At the HSE06 level, LiIn2AlCl6 (Fm-3m) shows a calculated energy gap of 4.26 eV. According to DD-PBE0, cubic KRbNaInF6 (F-43m, cubic) has a calculated energy gap of 11.28 eV.